First-principles data

Task: estimate the PBE0@PBE result for SnSiC2 in R3m (+1.6% biaxial strain in the (0001) plane).
Answer: theoretical smallest direct gap 3.727 eV

Q: What does HSE06@PBE give for wurtzite ZnSe (ε<sub>biax</sub> = +3% in the (0001) plane, all other strains zero)?
A: The theoretical smallest direct gap is 2.131 eV.
Experimentally, unstrained ZnSe (wurtzite, P63mc) has a band gap of 2.8 eV (300 K, direct).